GGA-PBEsol gives KVCl6 (R-3) (on the lattice of RbVCl6) (remark: without LO-TO splitting) a top optical phonon of 341 cm⁻¹.
GGA-PBEsol gives Sc2Ge2Te7 (C2/m) a density of states within about 0.4 eV of the Fermi level of 0.447 states/eV per atom, a shear modulus (Hill average) of 10.36 GPa, a Young's modulus (Hill average) of 27.65 GPa, a Poisson's ratio (Hill average) of 0.334, a longitudinal speed of sound in a polycrystal of 2.847 km/s and a transverse speed of sound in a polycrystal of 1.421 km/s.
HSE predicts that beta-HfMo2O8 (C2/c) has a volume of 13.0 Å³ per atom.
PET-OMAD-S (machine-learned potential) gives MgCdO2 (Pmmn) (remark: without LO-TO splitting) a top optical phonon of 495 cm⁻¹.